Simulation summary

Q: What does r2SCAN+rVV10 give for an isolated Co adatom on Cl-terminated Si(100)-(2×1) (one Cl per dimer atom) (remark: the saddle lies beneath the surface; functionals disagree on its spin)?
A: The distance to the nearest Si atom (at the easiest hop's saddle) is 2.17 Å, the height above the clean surface's outermost atom (at the easiest hop's saddle) is -2.89 Å, the Bader charge (at the easiest hop's saddle) is -0.52 e and the magnitude of its Hirshfeld spin moment (at the easiest hop's saddle) is 1.00 μB.